DFT results

We ran PET-MAD-S 1.6 (machine-learned potential) on cubic Hf1 Ta1 W2 (space group Fm-3m) (on the lattice of TaNbW2) and found that its longitudinal wave speed c_L in a polycrystal is 3.933 km s⁻¹, its aggregate shear-wave velocity V_S is 1.772 km s⁻¹ and its Debye temperature from elastic constants is 231.8 K.

We ran r2SCAN on tetragonal Al1 Pd7 (space group I4/mmm) and found that its electronic density of states near the Fermi level (within about 0.2 eV) is 1.047 states/eV per atom.

When CoMnVS4 (space group Cm) (spins up-up-down) is calculated with HSEsol, the calculated band gap is 0.00 eV.

When rhombohedral cadmium metagermanate (space group R-3c) is calculated with LDA, the directionally averaged hole effective mass (harmonic mean) is 1.903 m_e.

We ran r2SCAN on monoclinic Ga2 La3 Ni4 (space group C2/m) (-1.6% biaxial strain in the (100) plane) and found that its electronic density of states near the Fermi level (within about 0.2 eV) is 0.771 states/eV per atom, its ΔE vs. the undeformed cell is 2.501 meV per atom and its average in-plane stress (tensile positive) is -1.141 GPa.

We ran LDA on KAc2OsSe6 (space group Fm-3m) and found that its electronic density of states near the Fermi level (within about 0.2 eV) is 0.982 states/eV per atom and its maximum local spin moment is 0.000 Bohr magnetons.

When tetragonal Pt1 Ru2 Zr3 (space group P4/mmm) is calculated with MACE-MPA-0 (machine-learned potential), the polycrystalline shear modulus in the Voigt-Reuss-Hill approximation is 38.31 GPa, the Hill Young's modulus E_H is 107.1 GPa, the elastic stiffness c11 is 248.4 GPa, the elastic stiffness c12 is 135.3 GPa, the elastic stiffness c13 is 159.6 GPa and the elastic stiffness c33 is 186.0 GPa.

When orthorhombic La1 Pb1 Zr2 (space group Cmcm) is calculated with MACE-MPA-0 (machine-learned potential) (remark: without LO-TO splitting), the highest Γ-point phonon frequency is 171 cm⁻¹.

When MnFe8Co3Pt4 (space group P4mm) is calculated with HSE06, the electronic density of states near the Fermi level (within about 0.4 eV) is 0.308 states/eV per atom, the degree of spin polarisation around E_F is -38.41 % and the maximum local spin moment is 3.440 Bohr magnetons.

When orthorhombic Al6 Co5 (space group Immm) is calculated with r2SCAN+rVV10, the cell volume per atom is 12.1 Å^3/atom.

We ran PET-MAD-S 1.6 (machine-learned potential) on tetragonal Mo3 W4 (space group I4/mmm) and found that its polycrystalline shear modulus in the Voigt-Reuss-Hill approximation is 110.5 GPa, its Hill Young's modulus E_H is 283.2 GPa, its elastic stiffness c11 is 366.8 GPa, its elastic stiffness c12 is 135.8 GPa, its elastic stiffness c13 is 140.1 GPa and its elastic stiffness c33 is 376.8 GPa.

When monoclinic C1 Mn2 Sc2 Si2 (space group C2/m) (spins ferromagnetic) is calculated with r2SCAN, the electronic density of states near the Fermi level (within about 0.2 eV) is 0.494 states/eV per atom, the degree of spin polarisation around E_F is 1.05 % and the maximum local spin moment is 1.681 Bohr magnetons.

When rhombohedral Ge1 Se4 Sn3 (space group R3m) is calculated with LDA, the cell volume per atom is 25.2 Å^3/atom.

When cubic Co1 V1 (space group Pm-3m) is calculated with LAK, the cell volume per atom is 12.8 Å^3/atom.

When rhombohedral Ag1 Co7 Ta4 (space group R-3m) is calculated with MACE-MPA-0 (machine-learned potential), the polycrystalline shear modulus in the Voigt-Reuss-Hill approximation is 74.86 GPa, the Hill Young's modulus E_H is 201.0 GPa, the elastic stiffness c11 is 344.2 GPa, the elastic stiffness c12 is 175.4 GPa, the elastic stiffness c13 is 153.3 GPa and the elastic stiffness c33 is 280.4 GPa.

When Fe2CoPt2Ni (space group P4mm) is calculated with MGGAC, the total magnetic moment per atom is 1.62 μB/atom.

When Co6CuAu (space group P2/m) is calculated with PET-OMat-S (machine-learned potential), the polycrystalline shear modulus in the Voigt-Reuss-Hill approximation is 76.04 GPa, the Hill Young's modulus E_H is 199.4 GPa, the Poisson's ratio ν_H in the Hill approximation is 0.311, the longitudinal wave speed c_L in a polycrystal is 5.109 km s⁻¹, the aggregate shear-wave velocity V_S is 2.675 km s⁻¹ and the Debye temperature from elastic constants is 389.2 K.

When monoclinic Br4 I1 In5 (space group C2/m) is calculated with PBEsol, the calculated E_g (direct) is 0.783 eV.

We ran M06-SX on TiPt2S5Se (space group P3m1) and found that its calculated band gap is 0.82 eV.

We ran RS-DDH on CaSnTeO6 (space group P312) (+3% uniaxial strain along [1-100]) and found that its calculated band gap is 5.48 eV.

We ran r2SCAN on orthorhombic Au5 Pd1 Zn4 (space group Cmmm) and found that its E_form is -0.27 eV atom⁻¹.

When monoclinic C18H10Cl2O2S2 (space group P21/c) is calculated with DSH, the calculated band gap is 2.83 eV.

When hexagonal Cu6 In1 Sn1 (space group P-6m2) is calculated with r2SCAN, the mass density is 9.144 g/cm3, the average nearest-neighbor distance ⟨d_NN⟩ is 2.605 Å, the lattice parameter a is 5.461 Å, the c-axis length is 4.322 Å and the average Cu-site bond length (12 nearest neighbors) is 2.694 Å.

When tetragonal Nb2 Si2 Ti1 (space group P4/mbm) (-2.25% biaxial strain in the (001) plane, other dimensions held) is calculated with SCAN+rVV10, the electronic density of states near the Fermi level (within about 0.2 eV) is 0.249 states/eV per atom.

When orthorhombic Ag2 Al6 Co1 Ni1 (space group Amm2) is calculated with r2SCAN, the cell volume per atom is 14.2 Å^3/atom.

We ran PBEsol on stannite-type copper zinc germanium sulfide and found that its cell volume per atom is 18.2 Å^3/atom.

When MoCo3Si4 (space group R3) (+1% biaxial strain in the (0001) plane, other dimensions held) is calculated with PBEsol, the electronic density of states near the Fermi level (within about 0.2 eV) is 0.768 states/eV per atom, the ΔE vs. the undeformed cell is 3.298 meV per atom and the average in-plane stress (tensile positive) is 4.463 GPa.

When SeS2 (space group P-3m1) is calculated with sX-LDA, the calculated E_g (direct) is 0.908 eV.

When trigonal Co1 Cu1 Pd2 Sn4 (space group P3m1) is calculated with PET-OMat-S (machine-learned potential), the E_form is -0.26 eV atom⁻¹.

We ran rVV10 on TiReSTe3 (space group P3m1) and found that its mass density is 6.985 g/cm3, its average nearest-neighbor distance ⟨d_NN⟩ is 2.649 Å, its lattice parameter a is 3.735 Å, its c-axis length is 12.77 Å and its average Re-site bond length (3 nearest neighbors) is 2.349 Å.

We ran PET-OMat-S (machine-learned potential) on monoclinic Al5 Cu2 Ru3 (space group P2/m) (remark: without LO-TO splitting) and found that its highest Γ-point phonon frequency is 402 cm⁻¹.

We ran PBEsol on rhombohedral Ga1 In1 O3 (space group R3m) and found that its E_form is -1.51 eV atom⁻¹.